DFT results

[HSE06] Σ83 (735)[11-2] symmetric tilt grain boundary in rock-salt MgO (remark: not checked against measurements): grain boundary energy = 2.537 J/m²
[PBEsol on HSE06 geometries] monoclinic HfO2 (P21/c), N on O's site next to Si on Hf's site, charge 0, spin 1/2, on the O site with 4 Hf at a mean 2.20 Å, about C1 symmetry, nucleus: Si with 3 O at 1.65 to 1.71 Å and 1 N at 1.77 Å, part of the defect, 1.77 Å from the atom with the most spin (remark: this charge is never the stable one): net spin on the atom (in its Voronoi cell) = -0.003 electrons
[r²SCAN] hexagonal TaSi₂ (tantalum silicide) (P6₂22, No. 180), vacancy-mediated W diffusion, on Ta's site, paired with a vacancy of Ta (remark: not checked against measurements): solute-vacancy binding energy (positive if they attract) = 0.22 eV
[RPBE//rev-vdW-DF2] *NH₂ → *NH + *H over Cu(111) (remark: not checked against measurements): reaction energy (each species adsorbed separately) = 0.52 eV